Calculated properties

[RPBE ΔSCF on r²SCAN+rVV10 geometries] pristine RuAl (110) facet, surface Ru atom (bonded to 6 Al and 4 Ru, and to F of the adsorbate; level with the adsorbate-free surface's top heavy atom) beside reacted ClF3 (split into Cl (on Al and Ru), F (on Al and Ru) and 2 × F (on Al)), at a coverage of 1.00/nm² (remark: its lab check passed, but had no case like this; other products may be lower): Ru 3d5/2 CLS relative to the substrate component = -0.19 eV
[HSE06 on r²SCAN+rVV10 geometries] t-HfO2:Ba (P42/nmc) with 3.12% Ba on the cation sublattice and 1.56% charge-compensating V_O on the O sublattice, in-plane cell vectors of the polar phase's (111) plane scaled by 0% biaxial strain, own orientation of lowest energy, one special quasi-random Hf31BaO63 cell (remark: the same calculation in r2SCAN+rVV10 missed its lab check; the tetragonal cell is distorted, and is tetragonal only on average): energy above the polar Pca2_1 film = 46.7 meV per formula unit
[DD-PBE0 on HSE06 geometries] diamond cubic Si, C_i-B_Si complex, charge 0, spin 1/2, about C2v symmetry, nucleus: C with 1 B at 1.47 Å and 2 Si at 1.87 Å, part of the defect and with the most spin: A_iso(¹³C) = 44.8 MHz, ¹³C anisotropic hyperfine parameter b (A∥ = a + 2b) = 45.3 MHz, Voronoi spin population of the atom = 0.498 electrons
[optB88-vdW//rev-vdW-DF2] ZrCl3 adsorbed on Si-terminated ZrSi2(021) (axes c < a < b) (remark: the same calculation in rev-vdW-DF2 missed its lab check): adsorption energy ΔE_ads (exothermic negative) = -3.39 eV, formation energy, ΔE_form, using solid Zr, HCl gas and H2 gas as references = -6.33 eV
[rev-vdW-DF2] bond scission of adsorbed SiClOCH3 that gives CH3O* and SiCl* on the Si-terminated (10-12) surface of TaSi2: O-Si bond length in the transition state (breaking bond) = 2.29 Å, imaginary frequency of the transition state (magnitude, rigid slab) = 102 cm-1, net charge on the adsorbate at the saddle point (Bader partitioning) = -0.90 e, zero-point energy correction to the forward activation energy = -0.02 eV
[LAK on r²SCAN geometries] amorphous phase of In-Ga-Zn-O with 1:2:1 cation stoichiometry, O atom (bonded to 1 In, 1 Ga and 1 Zn; to 2 In, 1 Ga and 1 Zn without the defect; 3.02 Å from the defect) at an O vacancy (charge +2; the missing O was bonded to 3 Ga; nearest metals Ga at 2.5 Å, Ga at 2.7 Å, Ga at 3.3 Å, Zn at 3.3 Å and Zn at 3.4 Å) (remark: such values missed their lab check; a learned potential made the glass; includes a lasting rearrangement of the glass; the sign means little, as η is near 1): electric quadrupole coupling constant C_Q of the O-17 nucleus = 3.84 MHz
[scalar-relativistic r²SCAN] isolated neutral Cr–Ba atom pair, lowest state found, E_int/V_nn, with V_nn the nuclear repulsion energy (remark: not checked against measurements): Coulomb screening function at an internuclear distance of 0.7 Å = 0.0233, Coulomb screening function at an internuclear distance of 0.8 Å = 0.0166, Coulomb screening function at an internuclear distance of 0.9 Å = 0.0118, Coulomb screening function at an internuclear distance of 1 Å = 0.00817, Coulomb screening function at an internuclear distance of 1.1 Å = 0.00580, Coulomb screening function at an internuclear distance of 1.2 Å = 0.00416
[r²SCAN] diamond (C), V_C-Ge_C complex, ground-state structure at each charge state q: minimum principal component of the elastic dipole tensor for q = 0 (positive = expansive) = -13.9 eV, P_2 (q = 0), elastic dipole tensor eigenvalue with P_1 ≤ P_2 ≤ P_3 (positive for expansion) = 29.3 eV, largest eigenvalue of the defect force-dipole tensor at charge 0 (positive when the defect expands the lattice) = 29.3 eV
[TASK on r²SCAN geometries] GaAs (F-43m) with Be on 3.7% of the Ga sites (8.1×10²⁰ cm⁻³), periodic array of neutral dopants, at the undoped r2SCAN lattice, no spin-orbit coupling (remark: the same calculation in HSE06 missed its lab check): optical bandgap increase with E_F lowered rigidly in the undoped host bands to give the same hole count = 0.465 eV, m_opt (pristine host, rigid-band model, equal hole density) = 0.404 m_0, unscreened plasma energy of the undoped host in the rigid-band approximation at the same hole concentration = 1.67 eV
[ωB97M-V//ωB97X-D3(BJ)] gaseous AlF(OH)2, name: fluorodihydroxoaluminium: contribution of aluminum 3s atomic orbitals to the molecular orbital holding the excess electron in the relaxed anion = 35 %, contribution of aluminum 3p atomic orbitals to the molecular orbital holding the excess electron in the relaxed anion = 27 %, contribution of oxygen 2p atomic orbitals to the molecular orbital holding the excess electron in the relaxed anion = 11 %, fraction of the excess-electron orbital not spanned by the occupied free-atom shells at the anion equilibrium geometry = 19 %, root-mean-square orbital radius r_rms of the excess electron (relaxed anion) = 2.3 Å
[ωB97M-V//ωB97X-D3(BJ)] gas-phase dissociative electron attachment e⁻ + Ta(vinyl)Cl4 → TaCl4 + C2H3⁻ (remark: not checked against measurements): E_th (thermochemical, 0 K) = 1.94 eV
[ωB97X-D3(BJ)] gaseous GeOCl, name: chlorooxogermanium: harmonic wave number ν̃ of vibration 1 of 3 in order of increasing energy = 156 cm-1, harmonic wave number ν̃ of vibration 2 of 3 in order of increasing energy = 407 cm-1, harmonic wave number ν̃ of vibration 3 of 3 in order of increasing energy = 828 cm-1
[r²SCAN+rVV10] rearranged form of bare C54-TiSi2(001), after adsorbing 7.7 Cl per nm², removal of one surface atom as TiCl4(g), A = 1.57 nm² per surface cell (remark: not checked against measurements; a rebuilt layer, which a real surface needn't reach; an upper bound): removal energy at the easiest site found, with any ligands taken from the surface = 0.96 eV
[LDA on r²SCAN geometries] Ge [#227], γ-line for a rigid shift of 1/2[1-10] on the (111) plane, shuffle-type slip, 2×10²⁰ h⁺/cm³ of free carriers (remark: not checked against measurements): γ_usf, relaxed parallel as well as perpendicular to the slip plane = 1169 mJ/m²
[RPBE//rev-vdW-DF2] the reaction Al(C2H5)(acac)* → Al(C2H5)* + acac* on Al/Ni-terminated NiAl(110), acac: acetylacetonate (remark: this method puts whole depositions too far uphill): reaction energy with each species adsorbed separately = 0.79 eV
[HSE06 on r²SCAN geometries] one La interstitial in FSG (SiOF) with 7% F, charge q = +3, E_F − E_VBM = E_g/2, mean of the per-cell minimum-energy sites (remark: not checked against measurements; the glass is a bond-switching model): dissolution energy with respect to a free La atom = -4.24 eV